First-principles data

compound, system, functional, remark, ΔE_seg referenced to the film's central layers (negative if exothermic) [eV per La]
unsupported (-111) nanosheet comprising 6 cationic layers of m-Hf0.5Zr0.5O2 (P21/c), "Hf and Zr in alternate planes, 2×1 cell, bare, doped with 2 La for Hf and 1 O vacancy per 88 Å² cell, dopants in the second cation layer", r²SCAN+rVV10, this method missed its lab check, -0.098
free-standing (010) slab of polar orthorhombic (Pca21) ZrO2 with 6 cation layers, "polar axis c, 2×1 cell, bare, doped with 2 La for Zr and 1 O vacancy per 54 Å² cell, dopants in the outermost cation layer", LDA on r²SCAN+rVV10 geometries, the same calculation in r2SCAN+rVV10 missed its lab check; includes a lasting rearrangement of the host; the doped film is only metastable with the dopants in the middle, -0.440
free-standing (111) slab of polar orthorhombic (Pca21) HfO2 with 6 cation layers, "polar axis c, with 1 × (OH⁻ added on the positive face and H⁺ added on the negative face), doped with 1 La for Hf and 1 interstitial H per 45 Å² cell, dopants in the outermost cation layer at the polarization's positive face", PBEsol on r²SCAN+rVV10 geometries, the same calculation in r2SCAN+rVV10 missed its lab check; includes a lasting rearrangement of the host, -2.626